DFT results

compound  system  method  remark  mean Rh–Ru bond distance across the interface between added atoms and substrate [Å]
fcc Rh(100) under a thin melt-quenched Ru layer  layer of 28 atoms per nm², mean of 2 samples, 116 Å² surface cell  r²SCAN  a learned potential made the layer  2.70